formula	case	theory	remark	result
Mg/Ta co-substituted wurtzite GaN with cation-site fractions of 33.3% Mg and 16.7% Ta	stress-free, single Ga<sub>24</sub>Mg<sub>16</sub>Ta<sub>8</sub>N<sub>48</sub> special quasirandom structure, collective polarization reversal through the hexagonal-BN-like intermediate	r²SCAN+rVV10	-	mean anion–cation relative displacement 1.178 Å; effective charge per anion over the polarization reversal path -3.06 e
gaseous WOF4(NCMe)	NCMe: acetonitrile	PBE0-D3(BJ)	-	μ 8.05 D; E<sub>HOMO</sub> -10.38 eV; calculated energy difference between the LUMO and the HOMO 7.57 eV; zero-point correction 157.2 kJ mol⁻¹; standard molar entropy at 298 K 461 J/(mol K); wavenumber of the strongest IR-active mode in the harmonic approximation 675 cm⁻¹
phosphosilicate glass with one P to eight Si (modelled as Si32P4O74)	reaction P-O + HCl → P-Cl + H-O of one molecule with one P-O bond, at one 1.57 Å bond picked as typical, with the attacked P bonded to 4 O, and the leaving O to 1 P and 1 Si at an angle of 122° to the bond	PBE0-D3(BJ) on r²SCAN+rVV10 geometries	the glass is a bond-switching model	calculated HOMO–LUMO gap at Γ of the initial molecule-free cell 7.85 eV; calculated E<sub>g</sub>(Γ) of the cell in the reactant complex 7.86 eV; calculated E<sub>LUMO</sub> − E<sub>HOMO</sub> at Γ for the TS cell 6.29 eV; calculated cell bandgap at the Γ point after the reaction 7.65 eV
beta-silicon nitride	C at the Si position (C<sub>Si</sub>), charge -2, C1 symmetry, atom: the defect's C, with 3 N and 1 Si as neighbours	r2SCAN meta-GGA	the defect has a further local mode, which wasn't calculated	on-site force constant along the stiffest axis (all other atoms fixed) 31.3 eV/Å²; self-force constant along the middle principal axis with the rest of the lattice frozen 23.2 eV/Å²; on-site force constant along the softest direction (all other atoms fixed) 20.6 eV/Å²
gas-phase reaction AsH2(OMe) → AsH3 + HCHO	-	transition-state theory on r²SCAN-D4//PBE0-D3(BJ)	not checked against measurements	lg(k∞/s⁻¹) at T = 200 °C -17.8; lg(k∞/s⁻¹) at T = 300 °C -12.3; lg(k∞/s⁻¹) at T = 400 °C -8.5
aqueous [Ru(NCS)(H2O)5]²⁺	octahedral, doublet, ligand bound by 1 N; ligand, in any protonation state: thiocyanate	ωB97M-V/SMD//B3LYP-D4 with no outer waters	-	E<sub>HOMO</sub> -8.832 eV; ε<sub>LUMO</sub> (orbital may be diffuse) -2.023 eV; electric dipole moment μ (centre-of-mass origin) 21.57 D
Be/Ti co-substituted wurtzite GaN with cation-site fractions of 16.7% Be and 16.7% Ti	fully relaxed, single Ga<sub>32</sub>Be<sub>8</sub>Ti<sub>8</sub>N<sub>48</sub> SQS	r²SCAN+rVV10	-	mean Z*<sub>⊥</sub>(Ga), perpendicular to c 2.71 e; mean Born dynamical charge of Ga along [0001] or [001] (c axis) 2.84 e; mean Z*<sub>⊥</sub>(Be), perpendicular to c 1.89 e; mean Born dynamical charge of Be along [0001] or [001] (c axis) 1.98 e; mean Z*<sub>⊥</sub>(Ti), perpendicular to c 3.57 e; mean Born dynamical charge of Ti along [0001] or [001] (c axis) 4.07 e
180° DW on (11-20) in wurtzite-type AlN	inversion domain boundary running along the armchair direction	DFT (PBEsol)	not checked against measurements	E<sub>DW</sub> 294.1 mJ/m²; domain-wall migration barrier per unit area 278.5 mJ/m²; polarization change across the domain wall 267.3 μC/cm2
Ga dangling bond (backed by two As and one O) with added F near the interface of Al2O3 on cation-terminated In0.5Ga0.5As(001)	in In<sub>0.5</sub>Ga<sub>0.5</sub>As, 0.3 Å from the lower cation-terminated In<sub>0.5</sub>Ga<sub>0.5</sub>As(001)/Al<sub>2</sub>O<sub>3</sub> interface (no. 2)	HSE06 hybrid DFT	one site in one model; the site was built around H, so may be tight; a lower structure may be missing; the passivant also bonds to other atoms; not checked against measurements	binding energy (positive if bound) relative to interstitial F 6.6 Å into the In0.5Ga0.5As (Fermi level at the VBM of In0.5Ga0.5As) 1.59 eV; binding energy (positive if bound) relative to interstitial F 6.6 Å into the In0.5Ga0.5As (Fermi level at mid-gap of In0.5Ga0.5As) 1.74 eV; binding energy (positive if bound) relative to interstitial F 6.6 Å into the In0.5Ga0.5As (Fermi level at the CBM of In0.5Ga0.5As) 1.74 eV
free-standing wurtzite (P6_3mc) ZnO(11-20) slab with 10 cation layers	in-plane lattice constants optimized, areas taken before relaxation, unpassivated	one-shot HSE06 on r²SCAN+rVV10 orbitals and geometries	not checked against measurements; the k-mesh can miss a band edge	ionization energy averaged over both surfaces 7.31 eV; EA (average of both surfaces) 4.54 eV; calculated energy gap (counting any surface states) 2.77 eV
polar orthorhombic (Pca21) ZrO2 with Al on 6.25% of the cation sites, compensating vacancies on 1.56% of the O sites and uncompensated vacancies on 1.56% of the O sites	stress-free, one quasi-random Zr30Al2O62 cell, uniform polarization reversal through the tetragonal structure	DFT (PBEsol)	the same calculation in r2SCAN+rVV10 missed its lab check; real films switch at far lower fields	E<sub>c</sub>,int from the path's maximum slope, forward direction 8.5 MV/cm; theoretical intrinsic coercivity from the steepest slope of the polarization-reversal path, backward 3.9 MV/cm
molybdenum thermal ALD on Mo(110), precursor MoO<sub>2</sub>Cl<sub>2</sub>, second reactant NH<sub>3</sub>, third reactant H<sub>2</sub>	doses: 10 Pa for 2 s then 100 Pa for 10 s then 100 Pa for 10 s, with 5 s purges	a mean-field microkinetic model on RPBE//rev-vdW-DF2 (worse than guessing on published processes)	this model missed its lab check; saturation is unsure, as dense layers rebuild the surface; no growth of Mo; that may be false, as this functional puts deposition too far uphill	net GPC (Mo, 100 °C) 0.00 atoms/nm²; net GPC (Mo, 200 °C) 0.00 atoms/nm²; net GPC (Mo, 300 °C) 0.00 atoms/nm²; net GPC (Mo, 400 °C) 0.00 atoms/nm²